Simulation summary

Within DFT-r2SCAN, O-deficient site (V_O) with added N close to the a-SiO<sub>2</sub>/a-InGaZnO<sub>4</sub> interface (0.8 Å into the a-InGaZnO<sub>4</sub> from interface 1) (remark: one site in one model; shallow levels aren't counted; includes a wider rearrangement of the stack; a more oxidized form may be more stable) is found to have an equilibrium trap charge state with E<sub>F</sub> at E<sub>v</sub> of a-InGaZnO<sub>4</sub> of 5 e.